ErMoO4 (space group I4_1/amd, tetragonal) by MACE-MPA-0 (machine-learned potential) → lowest ω_opt(Γ) (< 0 if imaginary) 46.65 cm^-1
hexagonal K3Bi (space group P63/mmc), at 4 GPa by PBEsol → lowest ω_opt(Γ) (< 0 if imaginary) 15.07 cm^-1
Ru3Co2Ga5 (space group R-3m, rhombohedral) by MACE-MPA-0 (machine-learned potential) → lowest ω_opt(Γ) (< 0 if imaginary) 80.97 cm^-1
MgZn3O4 (space group Pm, monoclinic), -1.5% uniaxial strain along [001] by PBEsol → lowest ω_opt(Γ) (< 0 if imaginary) 94.23 cm^-1
Ga7P3As3Sb (space group Imm2) by PET-OMAD-S (machine-learned potential) → lowest ω_opt(Γ) (< 0 if imaginary) 43.84 cm^-1
Li2SrCrO4 (space group I-42m) by LC-ωPBE → lowest ω_opt(Γ) (< 0 if imaginary) 176.1 cm^-1
UAsTe (space group P4/nmm, tetragonal) by r2SCAN (remark: doubtful) → lowest ω_opt(Γ) (< 0 if imaginary) 52.64 cm^-1
GeSiO4 (space group I41md), +3% biaxial strain in the (001) plane by r2SCAN → lowest ω_opt(Γ) (< 0 if imaginary) 168.2 cm^-1, relative permittivity ε_r (electronic contribution, averaged over directions) 3.639, directionally averaged long-wavelength refractive index 1.908, birefringence Δn (n_e − n_o) 0.053
InSc3O6 (space group Cm, monoclinic) by SevenNet-0 (machine-learned potential) → lowest ω_opt(Γ) (< 0 if imaginary) 64.69 cm^-1
Fe2AsO (space group Imma, orthorhombic) by CHGNet 0.3.0 (machine-learned potential) → lowest ω_opt(Γ) (< 0 if imaginary) -183.6 cm^-1
CH3Cl (space group P2_1/c, monoclinic), at 2 GPa by rev-vdW-DF2 → lowest ω_opt(Γ) (< 0 if imaginary) 49.41 cm^-1
K2ScRuO6 (space group Fm-3m, cubic) by MACE-MPA-0 (machine-learned potential) → lowest ω_opt(Γ) (< 0 if imaginary) 139.2 cm^-1
Hf2Ir2Co2InSn (space group P-4m2, tetragonal) by PET-OMat-S (machine-learned potential) → lowest ω_opt(Γ) (< 0 if imaginary) 81.62 cm^-1
ZrTaHf6 (space group Amm2, orthorhombic) by PBEsol → lowest ω_opt(Γ) (< 0 if imaginary) 31.25 cm^-1
Cu3Pb (space group R-3m, rhombohedral) by PET-OMat-S (machine-learned potential) → lowest ω_opt(Γ) (< 0 if imaginary) 43.99 cm^-1
SrPdAs (space group P-6m2, hexagonal) by AM05 → lowest ω_opt(Γ) (< 0 if imaginary) 106.1 cm^-1
AuGaTe2 (space group I-42d, tetragonal) by PBEsol → lowest ω_opt(Γ) (< 0 if imaginary) 25.17 cm^-1
GeZr3SnO10 (space group R3m) by MACE-MPA-0 (machine-learned potential) → lowest ω_opt(Γ) (< 0 if imaginary) -147.9 cm^-1
B4P3As (space group Amm2) by SevenNet-l3i5 (machine-learned potential) → lowest ω_opt(Γ) (< 0 if imaginary) 136.3 cm^-1
LaY4 (space group Cmmm, orthorhombic) by PBEsol → lowest ω_opt(Γ) (< 0 if imaginary) 39.69 cm^-1
C7H4F2Se (space group P21/m) by HSE06+D3 → lowest ω_opt(Γ) (< 0 if imaginary) 21.75 cm^-1
AgHBr2 (space group I4/mcm, tetragonal) by PBEsol → lowest ω_opt(Γ) (< 0 if imaginary) -35.48 cm^-1, relative permittivity ε_r (electronic contribution, averaged over directions) 5.665, directionally averaged long-wavelength refractive index 2.380
Sc5RuPd4 (space group P4/mmm, tetragonal) by PBEsol → lowest ω_opt(Γ) (< 0 if imaginary) 51.32 cm^-1
Fe7Co (space group R-3m, rhombohedral) by PBEsol → lowest ω_opt(Γ) (< 0 if imaginary) 171.2 cm^-1
Fe3Al5 (space group P4/mmm, tetragonal) by r2SCAN → lowest ω_opt(Γ) (< 0 if imaginary) 142.7 cm^-1
PbSrBiSbO6 (space group F-43m) by AM05 → lowest ω_opt(Γ) (< 0 if imaginary) -198.4 cm^-1
Fe3Se (space group Cmcm, orthorhombic) by HSE06 (remark: doubtful: the run may have ended in a false, metastable or unconverged electronic or spin state) → lowest ω_opt(Γ) (< 0 if imaginary) -396.7 cm^-1
FeCoCd (space group P63/mmc) by PET-OMat-S (machine-learned potential) → lowest ω_opt(Γ) (< 0 if imaginary) -90.91 cm^-1
Sr2Pd3AgBi4 (space group P-4m2, tetragonal) by SevenNet-0 (machine-learned potential) → lowest ω_opt(Γ) (< 0 if imaginary) -27.53 cm^-1
La2Li3AlSn4 (space group P-4m2) by PET-OMAD-S (machine-learned potential) → lowest ω_opt(Γ) (< 0 if imaginary) 54.23 cm^-1
CaCd2P2 (space group P-3m1), +1% biaxial strain in the (0001) plane by PBEsol → lowest ω_opt(Γ) (< 0 if imaginary) 73.92 cm^-1
KPtH3 (space group P6_3/mmc, hexagonal) by PET-OMat-S (machine-learned potential) → lowest ω_opt(Γ) (< 0 if imaginary) 39.87 cm^-1